HSE06 gives RbPbRhF6 [F-43m] a theoretical band gap of 4.05 eV.
r²SCAN+rVV10 predicts that Ca2TiS2Se2 [I4/mmm] (on the lattice of Ca2HfS2Se2) has a theoretical band gap of 0.00 eV.
HSEsol gives ErNiSb [F-43m, #216] (same cell size and shape as ErNiBi) (remark: doubtful) a theoretical band gap of 0.24 eV.
HSE06 gives TiPt2Si6 [P-3m1, #164] (same cell size and shape as TiNi2Si6) a theoretical band gap of 0.00 eV.